Computed values

Na2AlBSe4 [I-4] / r²SCAN+D3(BJ) / hole effective mass m_h* harmonically averaged over directions: 0.533 m₀
Mo3S3SeTe2 [Cm] / rev-vdW-DF2 / hole effective mass m_h* harmonically averaged over directions: 1.061 m₀
CH₈N₄O₄S [No. 2], pressurized to 0.5 GPa / r²SCAN+rVV10 (remark: doubtful) / hole effective mass m_h* harmonically averaged over directions: 5.018 m₀
In₆AlAs₂P₅ [No. 8] / DFT (r2SCAN) / hole effective mass m_h* harmonically averaged over directions: 0.178 m₀
C₅H₇N₁₁O₆ [No. 2], pressurized to 2 GPa / vdW-DF-cx (remark: doubtful) / hole effective mass m_h* harmonically averaged over directions: 8.583 m₀
Li₂MgSiS₄ [No. 82], biaxially strained by -2% in the (001) plane / hybrid DFT (HSE06) (remark: doubtful) / hole effective mass m_h* harmonically averaged over directions: 1.607 m₀
Pb₃Y₂MoO₉ [No. 164] / DFT (r2SCAN) / hole effective mass m_h* harmonically averaged over directions: 1.829 m₀
ordered Cd₀.₂₅Mg₀.₇₅S₀.₇₅Se₀.₂₅ [No. 38] / DFT (PBEsol) / hole effective mass m_h* harmonically averaged over directions: 0.471 m₀
AuAl2S3I [Cm] / mBJ / hole effective mass m_h* harmonically averaged over directions: 2.468 m₀
ordered Mg₀.₅Zn₀.₅GaAlO₄ [No. 44] / DFT (r2SCAN) (remark: doubtful) / hole effective mass m_h* harmonically averaged over directions: 2.250 m₀
Cs₂InBiI₆ [No. 148] / TASK / hole effective mass m_h* harmonically averaged over directions: 0.149 m₀
C₆H₂B₂Cl₂O₄ [No. 2], pressurized to 4 GPa / PBEsol+D3(BJ) (remark: doubtful) / hole effective mass m_h* harmonically averaged over directions: 1.248 m₀
H3PO4 [Cm], at 2 GPa / mTASK (remark: doubtful) / hole effective mass m_h* harmonically averaged over directions: 3.337 m₀
C₁₁H₂₀N₂O₃ [No. 1] / rMS-RPBEl (remark: doubtful) / hole effective mass m_h* harmonically averaged over directions: 4.478 m₀
BeTe [F-43m], -0.8% biaxial strain in the (111) plane / HLE17 / hole effective mass m_h* harmonically averaged over directions: 0.347 m₀
Cd3Se2S [Pm] / DFT (r2SCAN) / hole effective mass m_h* harmonically averaged over directions: 0.304 m₀
C₄H₉N₇ [No. 11], pressurized to 6 GPa / HSE06+D3(BJ) (remark: doubtful) / hole effective mass m_h* harmonically averaged over directions: 4.432 m₀
SrHfSn₂O₆ [No. 216] / hybrid DFT (HSE06) (remark: doubtful) / hole effective mass m_h* harmonically averaged over directions: 0.956 m₀
ordered C₂Se₀.₅S₂.₅ [No. 7], pressurized to 2 GPa / r²SCAN+D3(BJ)-ATM+SOC / hole effective mass m_h* harmonically averaged over directions: 0.916 m₀
Cd₂Hg₃ZnS₆ [No. 8] / DFT (PBEsol) (remark: doubtful: the gap is so narrow that the bands may be inverted) / hole effective mass m_h* harmonically averaged over directions: 0.144 m₀
LiLa2CuO2S2 [P-4m2] / DFT (PBEsol) / hole effective mass m_h* harmonically averaged over directions: 0.726 m₀ / Voigt–Reuss–Hill shear modulus: 46.33 GPa / Young's modulus E in the Hill approximation: 117.4 GPa / elastic stiffness c11: 175.3 GPa / elastic stiffness c12: 42.90 GPa
C₄H₄O₂ [No. 4], pressurized to 1.5 GPa / HSE06+D3 (remark: doubtful: two programs disagree under rVV10) / hole effective mass m_h* harmonically averaged over directions: 2.467 m₀
C₆H₁₂N₂O₈ [No. 2], pressurized to 6 GPa / rVV10 (remark: doubtful) / hole effective mass m_h* harmonically averaged over directions: 2.837 m₀
C₆H₆BIO₂ [No. 2], pressurized to 0.5 GPa / DFT (r2SCAN) / hole effective mass m_h* harmonically averaged over directions: 3.424 m₀
Y₂SSe₂ [No. 160] / DFT (LDA) / hole effective mass m_h* harmonically averaged over directions: 0.880 m₀
BaGa2B2O7 [Cmcm] / r²SCAN-L (remark: doubtful) / hole effective mass m_h* harmonically averaged over directions: 2.534 m₀
Mg4ZnSeTe4 [Cm], +2.25% biaxial strain in the (001) plane / PBEsol+D4 / hole effective mass m_h* harmonically averaged over directions: 0.391 m₀
Cs₃Rb₂CuSbAs [No. 160] / DFT (PBEsol) / hole effective mass m_h* harmonically averaged over directions: 0.981 m₀
La₄PtO₈ [No. 65], lattice fixed to that of La₄NiO₈ / DFT (r2SCAN) / hole effective mass m_h* harmonically averaged over directions: 4.716 m₀
β-TeO₃ / DFT (r2SCAN) / hole effective mass m_h* harmonically averaged over directions: 3.266 m₀
Ba3Ga2O6 [I4/mmm], at 20 GPa / SCAN / hole effective mass m_h* harmonically averaged over directions: 1.184 m₀
Ba₂Si₃O₈ [No. 4], biaxially strained by +0.75% in the (001) plane / r²SCAN+D3(BJ)-ATM (remark: doubtful) / hole effective mass m_h* harmonically averaged over directions: 5.154 m₀